Computed values

GGA-PBE predicts that InGaPAs (P3m1, trigonal) has a mean atomic volume of 25.1 A^3/atom. PET-MAD-S 1.6+D3(BJ) (machine-learned potential) gives Sn2GeS2Se4 (Cm, monoclinic) (remark: without LO-TO splitting) a top zone-centre optical mode of 322 cm^-1. GGA-PBEsol predicts that AuCuSb2(10-10) (P-3m1, trigonal) (11.3 Å film) has a work function φ of 4.44 eV. GGA-PBE gives NbVN2(11-20) (P3m1, trigonal) (9.3 Å film) a surface formation energy of 1.40 J m⁻². r²SCAN gives a neutral Pt-on-Si antisite (next to 6 Ni, 1 Pt and 6 Si) in PtNi3Si4 (R3) (32-atom cell) a DOS near EF (about ±0.4 eV) of 0.287 states/eV per atom. GGA-PBE gives a neutral H(i) center in alpha-bismuth (32-atom cell, from the pure elements) a defect formation enthalpy ΔHf of 1.00 eV. DFT-LDA gives a neutral Cu(i) center in ordered PbTe0.25Se0.75 (Pm-3m, cubic) (32-atom cell, from the pure elements) (remark: doubtful: it includes the strain energy of another functional's geometry) a defect formation enthalpy ΔHf of 1.16 eV. r²SCAN predicts that Pb substituting for Ti in Sr2TiNbO6 (P4/mmm) (1 in 4) has an a-axis lattice constant of 5.742 Å, a lattice parameter c of 4.063 Å and a change in cell volume per atom of 6.611 %. GGA-PBE gives BaSrZrTiO6 (F-43m, cubic) (remark: doubtful: the cell and its end members may not have kept one structure) an excess enthalpy over a mechanical mixture of I4mm BaSrTi2O6 and I4mm BaSrZr2O6 of 1.641 meV/atom. GGA-PBEsol predicts that a neutral v(Pb) center in Sn2PbSeTe2 (P3m1, trigonal) (24-atom cell) has a computed energy of the lowest unoccupied state relative to the highest occupied state of 0.000 eV. vdW-DF-cx gives a Bi(Hf) center (8-fold site) in ordered Hf0.75Ti0.25O2 (Fmm2, orthorhombic) (1 in 6) (remark: doubtful: the moment doesn't fit the electron count, so bands are partly filled on this k-mesh) a total spin moment ms of the cell of 0.551 Bohr magnetons and a largest local magnetic moment (spin contribution) of 0.087 Bohr magnetons. PW91 predicts that HfTiGe2Si2(100) (C2, monoclinic) (8.8 Å film) (remark: doubtful: it includes the strain energy of another functional's geometry) has a surface formation energy of 1.44 J m⁻². HSE06@PBE predicts that InGa3Al2P2As4 (Pm) has a computed Eg of 1.70 eV. GGA-PBE predicts that LaRu3B2 (P6/mmm) has a DOS near EF (about ±0.4 eV) of 0.731 states/eV per atom. GGA-PBE predicts that VW3Si8 (Immm) has a DOS near EF (about ±0.4 eV) of 0.250 states/eV per atom. PET-MAD-S 1.6 (machine-learned potential) gives ordered TlCl0.5Br0.5 (R-3m, rhombohedral) a modulus of rigidity (Hill average) of 5.49 GPa, a Hill-averaged Young's modulus of 15.05 GPa, an elastic stiffness coefficient c11 of 27.13 GPa, an elastic stiffness coefficient c12 of 13.05 GPa, an elastic stiffness coefficient c13 of 18.40 GPa and an elastic stiffness coefficient c33 of 22.06 GPa.